PBEsol + Boltzmann transport with a constant mean free path gives CaCu$_{9}$Cd$_{2}$ [P4/mbm] (r2SCAN-relaxed structure) (remark: not checked against measurements) a relative resistivity change in a transverse magnetic field (orbital effect, averaged over three axes, B times mean free path of 100 T nm) of 9.2 %, a relative resistivity change in a transverse magnetic field (orbital effect, averaged over three axes, B times mean free path of 1000 T nm) of 120 %, a relative resistivity change from orbital motion in a longitudinal magnetic field, averaged over three axes at Bℓ = 100 T nm of 5.1 % and a relative resistivity change from orbital motion in a longitudinal magnetic field, averaged over three axes at Bℓ = 1000 T nm of 48 %. LAK + Boltzmann transport with a constant mean free path predicts that LuPdGe [Imm2] (r2SCAN structure, axes a < c < b) (remark: not checked against measurements) has a relative resistivity change in a transverse magnetic field (orbital effect, averaged over three axes, B times mean free path of 100 T nm) of 3.9 %, a relative resistivity change in a transverse magnetic field (orbital effect, averaged over three axes, B times mean free path of 1000 T nm) of 100 %, a relative resistivity change from orbital motion in a longitudinal magnetic field, averaged over three axes at Bℓ = 100 T nm of 1.4 % and a relative resistivity change from orbital motion in a longitudinal magnetic field, averaged over three axes at Bℓ = 1000 T nm of 23 %.